According to r2SCAN+rVV10, the etch step (*C)3CF + F(g) → (*C)2CF2 + *C• (F• breaking the C-C back bond) on diamond(111) with F on all top C atoms, one apiece (surface unit cell of 0.88 nm²) has a ZPVE correction to the activation barrier from the adsorbed state of -0.03 eV, a ZPE correction to the transition-state energy (vs. separated reactants) of -0.02 eV and a ZPE contribution to the adsorption energy of the unreacted adsorbed state of 0.01 eV. According to DD-PBE0 on HSE06 geometries, a Be–Li defect pair (BeAl–LiAl) in wurtzite aluminum nitride (charge -1, spin 1, about C1 symmetry, nucleus: Be with 4 N at 1.78 to 1.84 Å, part of the defect, 1.78 Å from the atom with the most spin) has a ⁹Be isotropic hyperfine interaction constant a of 2.08 MHz, a ⁹Be anisotropic hyperfine parameter b (A∥ = a + 2b) of -0.53 MHz, a C_Q(⁹Be) of 0.23 MHz and an integrated spin magnetization in the atom's Voronoi volume of -0.006 electrons. According to PBE0-D3(BJ)/SMD//B3LYP-D4 with no outer waters, the aqueous equilibrium [La(C6H4O2)(H2O)7]⁺ + C6H4O2²⁻ ⇌ [La(C6H4O2)2(H2O)5]⁻ + 2 H2O (ligand, in any protonation state: catecholate) (remark: the same calculation in ωB97M-V/SMD missed its lab check; the method's mean absolute error on like measurements is 10.0 log units) has a log K for binding at 25 °C of 15.5. According to LC-ωPBE-D3(BJ)/SMD//B3LYP-D4, the aqueous oxidation of the Si-H bond of Si-H on the dimer of a nine-atom cage cut from Si(100) and capped with H (a cluster model of silicon) by H2O2 (explicit solvation by 3 further H2O, 1 mol/L etchant, a pathway other than the lowest identified, oxidation proceeding in one step) (remark: this method missed its lab check) has an effective activation Gibbs energy at 25 °C (maximum rise above the lowest preceding minimum, reactants included) of 164.7 kJ/mol. At the r2SCAN+rVV10 level, As-doped layered hexagonal AlN, held flat, with As on 4.17% of anion sites (Al₄₈N₄₆As₂ supercell, zero stress) shows a volume per cation of 20.18 Å^3 and an axial ratio c/a of 1.226. At the r2SCAN+rVV10 level, an O atom (in CH3O3S; bonded to S; one of 2 alike) of reacted MeSO3H (split into CH3O3S (on Cu) and H (on O)) on clean Cu₂O(111) (surface concentration Γ = 0.81 nm⁻²) (remark: another termination may be more stable; the surface is metastable, as it has a lower form; includes a rearrangement of the slab; other products may be lower) shows an oxygen–sulfur bond length of 1.45 Å and a height z (z = 0 at the top heavy atom of the adsorbate-free surface) of 1.6 Å. At the RPBE//rev-vdW-DF2 level, I atom adsorbed on Ru(0001) at a Cl precoverage of 6.9 nm⁻² (1.02 nm² surface supercell) (remark: the same calculation in rev-vdW-DF2 missed its lab check on clean surfaces) shows an adsorption energy E_ads (negative = bound) of -1.39 eV and an adsorption energy penalty vs. the clean surface (positive = weaker binding) of 1.59 eV. According to rev-vdW-DF2, the band of the torsion of OH bonded to Si (mixed with the bend of MoH bonded to two N and O; the 2nd highest in wavenumber of 3 such; one mode per cell) at the reacting site after the step O-Mo(NMe2)3* → O-MoH(NMe2)2* + MeN=CH2 (earlier: Mo(NMe2)4 binds at O-H and loses NMe2 as HNMe2) on α-cristobalite SiO₂(101) surface with 4.9 single silanol groups per nm² (1.6 nm² supercell) (remark: not checked against measurements; the product may have lower forms) has an IR intensity per cell with the field normal to the surface of 0.7 km/mol.